DFT results

monoclinic hafnium(IV) oxide, Ta dopant on a Hf site neighboring a Lu dopant on a Hf site (Ta_Hf–Lu_Hf), charge +1, spin 1/2, about C1 symmetry, nucleus: O with 1 Ta at 1.91 Å, 1 Hf at 2.19 Å and 1 Lu at 2.20 Å, 2.85 Å from the atom with the most spin by hybrid DFT (HSE06) => smallest-magnitude principal value of the ¹⁷O hyperfine tensor -0.79 MHz, oxygen-17 hyperfine interaction tensor eigenvalue with the middle absolute value -1.11 MHz, principal component of A(¹⁷O) with the largest absolute value -14.7 MHz, core-polarization contribution to the ¹⁷O isotropic hyperfine coupling constant 3.73 MHz